Calculated properties

compound  space group  system  method  IP [eV]
(010) Au1 Cl4 K5 surface  No. 12  8.9 Å slab  HSE06  5.1
(001) scheelite LuPO4 surface  -  8.2 Å slab  PBEsol  7.3
Ge1 O1  No. 44  nanosheet, number of layers: 4  MVS  6.2
F3 Ge1 K1  -  (100)-cut slab, approximately 14 Å thick, indexed in the ordered unit cell, with Cs on the outermost K sites  HSE06  5.1